Computed values

Crystal & Symmetry & Functional & Result \\
\hline
C9H16DyNaO9 & P-1 & r2SCAN+rVV10 & m*_e (∥ layers) 3.2 m_e; DOS effective mass m_d* of the conduction band 4.6 m_e; effective density of states in the conduction band at 300 K 2.5e+20 per cm³; energy distance from the lowest conduction band to the next 0.09 eV; hole eff. mass 37 m_e; in-plane hole effective mass 28 m_e \\
Au2GeS3 & Cmc21 & r2SCAN+rVV10 & m*_e (∥ layers) 0.49 m_e; DOS effective mass m_d* of the conduction band 0.73 m_e; effective density of states in the conduction band at 300 K 1.6e+19 per cm³; energy distance from the lowest conduction band to the next 0.67 eV; hole eff. mass 0.64 m_e; in-plane hole effective mass 0.62 m_e \\
Y2Te5O13 & P-1 & r2SCAN+rVV10 & m*_e (∥ layers) 1.5 m_e; DOS effective mass m_d* of the conduction band 1.4 m_e; effective density of states in the conduction band at 300 K 4e+19 per cm³; energy distance from the lowest conduction band to the next 0.16 eV; hole eff. mass 2.6 m_e; in-plane hole effective mass 3.2 m_e \\
C28H32Cl2MnN8O2 & P-1 & r2SCAN+rVV10 & m*_e (∥ layers) 5.9 m_e; DOS effective mass m_d* of the conduction band 3.1 m_e; effective density of states in the conduction band at 300 K 1.4e+20 per cm³; energy difference from the first conduction band to the next with the same spin 0.13 eV; absolute energy difference between the majority- and minority-spin conduction band edges 0.02 eV; valence band DOS mass 12 m_e \\
zirconium diiodide & P-1 & r2SCAN+rVV10 & m*_e (∥ layers) 5.6 m_e; DOS effective mass m_d* of the conduction band 5.6 m_e; effective density of states in the conduction band at 300 K 3.3e+20 per cm³; energy difference from the first conduction band to the next with the same spin 0.02 eV; hole eff. mass 8.0 m_e; in-plane hole effective mass 5.9 m_e \\
indium oxychloride & Pmmn & r2SCAN+rVV10 & m*_e (∥ layers) 0.32 m_e; DOS effective mass m_d* of the conduction band 0.35 m_e; effective density of states in the conduction band at 300 K 5.1e+18 per cm³; energy distance from the lowest conduction band to the next 2.57 eV; hole eff. mass 1.7 m_e; in-plane hole effective mass 1.2 m_e \\
diindium pentatelluride(II) & - & r2SCAN+rVV10 & m*_e (∥ layers) 0.42 m_e; DOS effective mass m_d* of the conduction band 0.74 m_e; effective density of states in the conduction band at 300 K 1.6e+19 per cm³; energy distance from the lowest conduction band to the next 0.00 eV; hole eff. mass 0.61 m_e; in-plane hole effective mass 0.51 m_e \\
BiAlS3 & Ama2 & r2SCAN+rVV10 & m*_e (∥ layers) 0.77 m_e; DOS effective mass m_d* of the conduction band 0.58 m_e; effective density of states in the conduction band at 300 K 1.1e+19 per cm³; energy distance from the lowest conduction band to the next 0.50 eV; hole eff. mass 1.3 m_e; in-plane hole effective mass 0.98 m_e \\
InSnBr2F & P21/m & r2SCAN+rVV10 & m*_e (∥ layers) 0.37 m_e; DOS effective mass m_d* of the conduction band 0.66 m_e; effective density of states in the conduction band at 300 K 1.4e+19 per cm³; energy distance from the lowest conduction band to the next 0.00 eV; hole eff. mass 0.64 m_e; in-plane hole effective mass 0.44 m_e \\
GeSeS & P21/c & r2SCAN+rVV10 & m*_e (∥ layers) 0.91 m_e; DOS effective mass m_d* of the conduction band 1.1 m_e; effective density of states in the conduction band at 300 K 2.8e+19 per cm³; energy distance from the lowest conduction band to the next 0.09 eV; hole eff. mass 1.1 m_e; in-plane hole effective mass 0.87 m_e \\
SrEuBr4 & P2/m & r2SCAN+rVV10 & m*_e (∥ layers) 0.54 m_e; DOS effective mass m_d* of the conduction band 0.36 m_e; effective density of states in the conduction band at 300 K 5.4e+18 per cm³; energy difference from the first conduction band to the next with the same spin 0.06 eV; absolute energy difference between the majority- and minority-spin conduction band edges 0.28 eV; in-plane hole effective mass 38 m_e \\
CuHgSCl & Pmma & r2SCAN+rVV10 & m*_e (∥ layers) 0.41 m_e; DOS effective mass m_d* of the conduction band 0.39 m_e; effective density of states in the conduction band at 300 K 6.2e+18 per cm³; energy distance from the lowest conduction band to the next 0.70 eV; hole eff. mass 1.1 m_e; in-plane hole effective mass 0.76 m_e \\
LiCrO3F & C2/m & DFT (r2SCAN) & m*_e (∥ layers) 3.7 m_e; DOS effective mass m_d* of the conduction band 3.6 m_e; effective density of states in the conduction band at 300 K 1.7e+20 per cm³; energy distance from the lowest conduction band to the next 0.05 eV; hole eff. mass 11 m_e; in-plane hole effective mass 7.9 m_e \\
magnesium dodecahydro-closo-dodecaborate & Cc & r2SCAN+rVV10 & m*_e (∥ layers) 1.5 m_e; DOS effective mass m_d* of the conduction band 3.0 m_e; effective density of states in the conduction band at 300 K 1.3e+20 per cm³; energy distance from the lowest conduction band to the next 0.00 eV; hole eff. mass 2.4 m_e; in-plane hole effective mass 2.5 m_e \\
Pt2SnO6 & C2/m & r2SCAN+rVV10 & m*_e (∥ layers) 1.0 m_e; DOS effective mass m_d* of the conduction band 1.7 m_e; effective density of states in the conduction band at 300 K 5.5e+19 per cm³; energy distance from the lowest conduction band to the next 0.07 eV; hole eff. mass 2.5 m_e; in-plane hole effective mass 1.8 m_e \\
BaAu2F12 & P1 & r2SCAN+rVV10 & m*_e (∥ layers) 5.7 m_e; DOS effective mass m_d* of the conduction band 6.1 m_e; effective density of states in the conduction band at 300 K 3.8e+20 per cm³; energy distance from the lowest conduction band to the next 0.07 eV; hole eff. mass 8.6 m_e; in-plane hole effective mass 9.2 m_e \\